First-principles data

Within rev-vdW-DF2, dissociation of adsorbed SiCl3F into SiCl3* and F* on Si-terminated t-MoSi2(112) (tetragonal) is found to have a r(F···Si) of the scissile bond in the transition structure of 1.76 Å, a TS imaginary mode frequency with a frozen slab (absolute value) of 138 cm⁻¹, a net charge on the adsorbate at the saddle point (Bader partitioning) of -0.47 e and an E_ZPE(TS) − E_ZPE(IS) of -0.04 eV.